Computed values

| Crystal | System | Method | Remark | Mo 3d5/2 BE (vs. E_F, one-point calibration to experiment) [eV] | Mo 3d5/2 binding energy shift relative to the substrate peak [eV] |
|---|---|---|---|---|---|
| bare Mo(110) | surface Mo atom (bonded to 10 Mo, and to O of the adsorbate; 0.2 Å above the adsorbate-free surface's top heavy atom; one of 2 alike) beside intact adsorbed W(CO)6, coverage 0.89 per nm² | RPBE ΔSCF on r2SCAN+rVV10 geometries | its lab check passed, but had no case like this; partly dissociated, with a bond stretched by over 18% | 227.77 | -0.12 |